DFT results

## Mg2BeN2 (space group I4/mmm)
r2SCAN results
density: 2.690 g/cm³
mean distance to the nearest neighbour: 1.772 Å
lattice constant a: 3.107 Å
lattice constant c: 10.95 Å
mean distance from the Mg site to its 5 nearest neighbours: 2.202 Å

## Ga5AlP6 (space group P3m1)
PET-OMAD-S+D3(BJ) (machine-learned potential) results
volume: 20 Å³ per atom

## KSrP (space group F-43m)
MS2 results
mean electron mass: 0.25 electron masses

## SrCu3Zn2 (space group P6/mmm), on the lattice of SrRh3Zn2
optB88-vdW results
density of states within about 0.2 eV of the Fermi level: 0.353 states/eV per atom

## Nd2Ir3Pt (space group R-3m)
PBEsol+SOC results
density of states within about 0.4 eV of the Fermi level: 2.390 states/eV per atom
largest spin moment on one atom: 2.961 μB
largest orbital moment on one atom, in size: 2.172 μB
energy of mixing from NdPt2 and NdIr2 in the Fd-3m structure: 8.715 meV/atom

## C40 VSi2 (space group P6222), +2% biaxial strain in the (11-20) plane
HISS results
density of states within about 0.2 eV of the Fermi level: 0.341 states/eV per atom
energy relative to the unstrained cell: 15.82 meV/atom
mean in-plane stress, positive in tension: 9.990 GPa

## ZrTi3Zn2N2 (space group Pm)
optPBE-vdW results
volume: 14 Å³ per atom

## LaMg6In2 (space group P4/mmm)
PBEsol+U results
density of states within about 0.2 eV of the Fermi level: 0.416 states/eV per atom

## Y2CuAgSn (space group Amm2), at 2 GPa
HSE06 results
volume: 22 Å³ per atom

## CaO (calcium oxide) (space group P63/mmc)
r2SCAN results
lowest optical phonon at the zone centre (negative if imaginary): 183.7 cm⁻¹

## Sn2TaSe4Te2 (space group C2/m), -0.5% biaxial strain in the (001) plane
rVV10 results
longest distance from Se to its first shell of neighbours: 2.862 Å
strain normal to the (001) plane: 0.531 %

## Ag2Au2SeS (space group Pm)
r2SCAN results
volume: 24 Å³ per atom